Calculated properties

compound	theory	remark	conduction band discontinuity (insulator relative to the semiconductor) [eV]
amorphous Zr0.6La0.4O1.1N0.47 on GaN	r2SCAN with hybrid band edges	a learned potential made the glass; this method failed a lab check: barrier for electrons	1.148